Calculated properties

rMS-RPBEl gives rutile vanadium(IV) oxide (space group P4₂/mnm, #136) a net magnetic moment μ of 0.33 μ_B/atom.
N12 gives a (101)-oriented surface of FeRh₃Al₂ (space group P4/mmm, #123) (5.6-Å-thick slab) a net magnetic moment μ of 0.68 μ_B/atom.
HSE12s predicts that a (110)-oriented slab of GdPdBi (thickness ≈ 12 Å, La substituted for the outermost Gd) has a net magnetic moment μ of 1.41 μ_B/atom.
PBEsol gives a (100)-oriented slab of ScCoC₂ (thickness ≈ 12 Å, Fe substituted for the outermost Co) a net magnetic moment μ of 0.06 μ_B/atom.